Computed values

orthorhombic BaAg2SnS4 (I222, #23); r²SCAN; ion-clamped dielectric constant (r²SCAN) 5.84
cubic Li2CoS2 (F-43m, #216); r²SCAN; maximum local magnetic moment 2.34 μB; μ_0M 0.00 T; energy advantage of parallel spin alignment over the best alternative arrangement -85.4 meV per magnetic atom